Calculations on Lu2Se3 in C2/c with SevenNet-l3i5+D3(BJ) (machine-learned potential) yield a ΔE relative to R-3c of -1.19 meV atom⁻¹.
With DFT-PBEsol, we obtain for TeO3 in Pnna a ΔE relative to R-3c of 20.30 meV atom⁻¹.